First-principles data

Formula, Symmetry, Case, Theory, Result
Sc3NiSi3, C2/m, "neutral Sc vacancy, site 4i at 0.24 0 0.23, Sc-rich", r2SCAN, formation energy without structural relaxation 3.60 eV; ΔM_tot 0.0 μ_B
Ti7Ga2O6, C2/m, "(010) facet, outermost layer Ti7Ga2O6, subsurface Ti7Ga2O6", r2SCAN, surface energy γ 1.83 J m⁻²